r²SCAN+rVV10 predicts that a free-standing (01-11) film of 6 cation layers cut from hexagonal (P-3m1) La2O3 (indexed on a 3.9 × 3.9 × 6.1 Å cell, 2×1 cell, with 2 × (O added as a peroxide) on each face per 55 Å² cell) (remark: not checked against measurements) has a mean Bader charge of the cations in cation layer 1, counted inward from the surface and averaged over the two faces of 2.10 e, a mean Bader charge of the cations in cation layer 2, counted inward from the surface and averaged over the two faces of 2.08 e and a mean Bader charge of the cations in cation layer 3, counted inward from the surface and averaged over the two faces of 2.08 e.